DFT results

Fm3̄m NbN(100) grown on I222 Ag₂BaSnS₄(001) by r²SCAN+rVV10 (remark: this method failed a lab check: work of separation) → work of interfacial separation 0.821 J/m^2
P6₃/mmc MoSe₂(0001) covered by Fd3̄m MgAl₂O₄(111) by r²SCAN+rVV10 with HSE06 band edges → E_v(film) - E_v(substrate) -0.488 eV, E_c(film) - E_c(substrate) 5.38 eV
MoSi2 on AlAs(001) by r²SCAN with HSE06 band edges (remark: this method failed a lab check: a barrier's change between two contacts on one III–V crystal; this method failed a lab check: a barrier's change between two nitrides or other such compounds on Si or Ge) → electron injection barrier 0.915 eV, hole injection barrier 1.08 eV
I4₁/amd Sn(101) grown on Pnma MoGe₂(100) by r²SCAN+rVV10 → work of interfacial separation 2.12 J/m^2, minimum distance across the interface d_min 2.74 Å, contact potential difference -0.714 eV
Mg₃Cs₂H₈ in C2/m, monoclinic by r²SCAN → ρ 2.64 g/cm^3, E_compound − E_competing phases 34 meV per atom, cohesive energy per atom 2.22 eV/atom
Ccce AuSn4(001) on Cmcm CsCuO(110) by r²SCAN+rVV10 (remark: this method failed a lab check: work of separation) → work of interfacial separation 0.341 J/m^2
I4/mcm Ta2Ni(101) on Fm-3m TiN(100) by r²SCAN+rVV10 → work of interfacial separation 3.32 J/m^2, minimum distance across the interface d_min 1.96 Å, contact potential difference 1.60 eV
P4₂/nmc HfO₂(001) grown on Fd3̄m Ca₂Ta₂O₇(100) by r²SCAN+rVV10 → minimum distance across the interface d_min 1.99 Å, interface dipole -1.13 eV